DFT results

With HSE06-D3//r²SCAN+rVV10, we obtain for adsorbed ClF3 on fluorinated bixbyite-phase Y2O3(111) with a bridging F density of 3.1 nm⁻² (0.52 intact molecules per nm²) (remark: not checked against measurements; at best metastable, as a reacted form is lower in r2SCAN+rVV10) an adsorption energy (negative if bound) of -1.82 eV.
With HISS, we obtain for a complex of indium substituting for hafnium and an interstitial hydrogen atom in baddeleyite-type HfO2 (total spin moment of 1 μB in the -1 charge state and 0 μB in the -2 charge state, with a metastable structure in the -2 charge state) (remark: one charge is never the lowest (negative U); a lower electronic state was found; the pair isn't bound at some charges; such values missed their lab check) a relaxation energy in charge state -1, from the equilibrium geometry of charge state -2 of 0.90 eV, a S_HR in charge state -1, from the geometry of charge state -2 of 25, an accepting-mode phonon energy ħΩ for charge state -1, along the -1/-2 configuration coordinate of 28 meV, a relaxation energy in charge state -2, from the equilibrium geometry of charge state -1 of 0.68 eV, a S_HR in charge state -2, from the geometry of charge state -1 of 18 and an accepting-mode phonon energy ħΩ for charge state -2, along the -1/-2 configuration coordinate of 28 meV.
With RPBE//r²SCAN+rVV10, we obtain for the (001) surface of monoclinic WO3, bare at first, then loaded with 0.9 HF per nm² (cell area 1.08 nm²) a shift of the vacuum level from the unmodified surface, relative to the potential deep in the slab of 0.00 eV.
With DD-PBE0 on HSE06 geometries, we obtain for osmium substituting for magnesium in periclase (MgO) (charge state +2, S = 1, approximate D4h symmetry) a sum of Mg atomic spin populations of 0.01 electrons, a sum of O atomic spin populations of 0.47 electrons and a sum of Os atomic spin populations of 1.51 electrons.
Calculations on aqueous Ge–Ge hydrolysis of the germanium model cluster GeH2(GeH3)–GeH3 (+2 explicit H2O, pure H2O, direct, no adduct) with PBE0-D3(BJ)/SMD//B3LYP-D4 (remark: this method missed its lab check; ωB97M-V's barriers for Ge and SiGe are far above those from measured etch rates) yield an effective activation Gibbs energy at 25 °C (maximum rise above the lowest preceding minimum, reactants included) of 174.6 kJ/mol and a decadic logarithm of the Eyring–Polanyi rate per bond in s⁻¹ at 25 °C in neat water of -17.8.
With transition-state theory on r²SCAN+rVV10, we obtain for the reaction Si-O + CH3OH → Si-OCH3 + H-O of one molecule with one Si-O bond in a-Zn2SiO4 (at one 1.66 Å bond picked for a low transition state and for a low product, with the attacked Si bonded to 4 O, and the leaving O to 1 Si and 2 Zn at angles of 125° and 130° to the bond) (remark: not checked against measurements; a learned potential made the glass; other bonds change too; the highest of 2 saddles; includes the molecule's move from another atom, where it may react more easily; no tunnelling or back reaction) a log10 prefactor (s⁻¹, incl. ZPE term, 25 °C) of 13.2.
Calculations on an O atom (bonded to 3 In and 1 Ga; to 2 In and 1 Ga without the defect; 2.89 Å from the defect) at an O vacancy (charge 0; the missing O was bonded to 4 In; nearest metals In at 1.7 Å, In at 1.9 Å, In at 2.3 Å, In at 2.4 Å and Ga at 3.5 Å) in amorphous In-Ga oxide (In:Ga = 2:1) with r2SCAN (remark: not checked against measurements; a learned potential made the glass; it may ionize in a larger cell; with the core hole its sign may differ) yield an initial-state O 1s core-level binding energy shift relative to the O average in the defect-free film of 0.81 eV and an O 1s binding energy shift without final-state effects, relative to the same atom in the absence of the defect of 0.45 eV.
Calculations on a complex of vanadium substituting for silicon and an interstitial hydrogen atom in 4H-SiC (hexagonal Si site, spin moment 2 μB in charge state 0 and 1 μB in charge state -1, metastable in charge state 0) with r2SCAN (remark: a lower electronic state was found; the carrier moves to other atoms on the way, and a lower barrier may exist; one vibration describes it poorly; such barriers missed their lab check, and real ones can be far lower) yield a classical hole capture barrier at charge -1 from the configuration coordinate diagram of 0.03 eV.
With RPBE//r²SCAN+rVV10, we obtain for the ligand transfer Cl* + Zn(C2H5)2 → C2H5* + ZnCl(C2H5), which hands C2H5 to a top La atom (originally bonded to 8 Cl) on LaCl3 surface with (10-10) orientation (cell area 1.96 nm²) (remark: not checked against measurements) a binding energy of the reactant on the surface before reaction (negative if bound) of 0.40 eV, a reaction energy at infinite separation of both reactants and products of 1.17 eV, a reaction energy from the separated reactants to the adsorbed products, before desorption of 1.36 eV and an E_des(product) of -0.19 eV.
Calculations on a Zn atom (bonded to 3 O and 1 H; to 4 O without the defect; 1.82 Å from the defect) at an O vacancy with one H 2.2 Å away (charge -1; as H on metal; the missing O was bonded to 3 Ga; the metals nearest to the vacant site are Ga at 1.6 Å, Ga at 1.6 Å, Ga at 2.5 Å, Ga at 3.2 Å and Ga at 3.3 Å) in amorphous In-Ga-Zn oxide (In:Ga:Zn = 1:3:2) with r2SCAN (remark: not checked against measurements; a learned potential made the glass; metals trap two of the electrons, and in HSE06 such forms are almost never as stable as charge +1; without the cell's charged background, about 0.2 eV higher per unit of positive charge; with the core hole its sign may differ) yield an initial-state Zn 1s core-level binding energy shift relative to the Zn average in the defect-free film of -0.04 eV and a Zn 1s binding energy shift without final-state effects, relative to the same atom in the absence of the defect of 0.38 eV.
Calculations on a complex of copper substituting for zinc and gallium substituting for zinc in B4 ZnO (lowest-energy structure taken separately for each charge) with HSE06 (remark: not checked against measurements) yield a donor level (0/+) above E_v of 2.33 eV, a pressure derivative of the (+1/0) level position above the valence-band maximum of 3 meV/GPa and a pressure coefficient of E_C − ε(+1/0) of 13 meV/GPa.
Calculations on an O atom (bonded to 3 In and 1 Zn; 3.55 Å from the defect) at an O vacancy (charge +2; the missing O was bonded to 4 In; nearest metals In at 2.2 Å, In at 2.4 Å, In at 2.5 Å, In at 2.8 Å and Zn at 3.3 Å) in amorphous oxide with a metal composition of In:Ga:Zn = 3:1:1 with LAK on r²SCAN geometries (remark: such values missed their lab check; a learned potential made the glass; includes a lasting rearrangement of the glass) yield an electric quadrupole coupling constant C_Q of the O-17 nucleus of 3.07 MHz.
Calculations on an O atom (bonded to 1 In and 2 Ga; 2.85 Å from the defect) at an O vacancy (charge +2; the missing O was bonded to 3 Ga; nearest metals Ga at 1.8 Å, Ga at 2.1 Å, Ga at 2.8 Å, In at 3.1 Å and Ga at 3.5 Å) in In-Ga-O in the amorphous phase (In:Ga at. ratio 1:2) with LAK on r²SCAN geometries (remark: such values missed their lab check; a learned potential made the glass) yield an electric quadrupole coupling constant C_Q of the O-17 nucleus of 4.88 MHz.
With r2SCAN, we obtain for niobium substituting for aluminum in α-Al2O3 (total magnetic moment 0 μB for q = +2 and 1 μB for q = +1) (remark: such values missed their lab check) a relaxation energy in charge state +2, from the equilibrium geometry of charge state +1 of 1.16 eV, a S_HR in charge state +2, from the geometry of charge state +1 of 14, an accepting-mode phonon energy ħΩ for charge state +2, along the +2/+1 configuration coordinate of 71 meV, a relaxation energy in charge state +1, from the equilibrium geometry of charge state +2 of 1.19 eV, a S_HR in charge state +1, from the geometry of charge state +2 of 15 and an accepting-mode phonon energy ħΩ for charge state +1, along the +2/+1 configuration coordinate of 71 meV.
With PBEsol ΔSCF on r²SCAN+rVV10 geometries, we obtain for a C atom (bonded to 2 O and C) of intact adsorbed EtCOOH on clean anatase TiO2(101) surface (coverage 0.86 × 10¹⁴ cm⁻²) (remark: not checked against measurements; less sure, as electrons probably drifted into a level that the hole pulls down) a core-level C 1s binding-energy shift relative to C bonded to 2 O and C in gaseous EtCOOH of -0.34 eV.
Calculations on a complex of titanium substituting for gallium and an oxygen vacancy in beta-Ga2O3 (Ga site: 6-fold O coordination, mean distance 2.00 Å, O site: 3-fold Ga coordination, mean distance 1.87 Å, net moment 0 μB (q = +1) and 1 μB (q = 0)) with HISS (remark: the pair isn't bound at some charges; from an extrapolated curve; such barriers missed their lab check, and real ones can be far lower) yield a classical barrier for electron capture at charge state +1 (configuration-coordinate diagram) of 0.06 eV.